Computed values

BEEF-vdW gives Zn substituting for Ni in SrNi4Cu8 in C2/m (1 in 8) a near-Fermi-level density of states (DOS, window half-width ≈ 0.4 eV) of 0.539 states/eV per atom.
BEEF-vdW gives a neutral Ni vacancy (site 2 of 4) in Ni4AuAgIn6 in P2/m (36-atom cell) a near-Fermi-level density of states (DOS, window half-width ≈ 0.4 eV) of 0.475 states/eV per atom.
SOGGA11 gives a neutral Ti-on-Au antisite defect in TiAu2Sn in P4/mmm (32-atom simulation cell) a near-Fermi-level density of states (DOS, window half-width ≈ 0.4 eV) of 0.731 states/eV per atom.
DFT-r2SCAN gives CrNi7 in Fm-3m a near-Fermi-level density of states (DOS, window half-width ≈ 0.4 eV) of 1.202 states/eV per atom, a spin polarisation of the electronic states near the Fermi level of -27.58 % and a maximum local spin moment of 2.718 μ_B.
WC predicts that Sn at the Zr position (next to 2 N and 2 O) in Zr8N3O2 in C2/m (substituted fraction x = 1/16) has a near-Fermi-level density of states (DOS, window half-width ≈ 0.4 eV) of 0.481 states/eV per atom.
DFT (LDA) gives RhCu7 in Fm-3m a near-Fermi-level density of states (DOS, window half-width ≈ 0.4 eV) of 0.506 states/eV per atom.
DFT-PBEsol gives Ni at the Cu position in V3Cu2 in I4/mmm (substituted fraction x = 1/10) a near-Fermi-level density of states (DOS, window half-width ≈ 0.4 eV) of 0.794 states/eV per atom.
r2SCAN+SOC predicts that a neutral Pd vacancy (8-fold site) in Pd8AuSn6 in R-3 (30-atom simulation cell) has a near-Fermi-level density of states (DOS, window half-width ≈ 0.4 eV) of 0.387 states/eV per atom.
TM predicts that Pt2Cu4Al9 in R3 has a near-Fermi-level density of states (DOS, window half-width ≈ 0.4 eV) of 0.237 states/eV per atom.
OFR2 gives As at the Bi position in Sc2BiS in R-3m (substituted fraction x = 1/7) a near-Fermi-level density of states (DOS, window half-width ≈ 0.4 eV) of 0.478 states/eV per atom.
WC gives cesium hexafluorocobaltate(IV) in Fm-3m a near-Fermi-level density of states (DOS, window half-width ≈ 0.4 eV) of 0.484 states/eV per atom, a spin polarisation of the electronic states near the Fermi level of -92.33 % and a maximum local spin moment of 0.797 μ_B.
DFT-HSE06 gives Se at the O position (site 1 of 4) in BaNb7O9 in P4/mmm (substituted fraction x = 1/18) a near-Fermi-level density of states (DOS, window half-width ≈ 0.4 eV) of 0.152 states/eV per atom.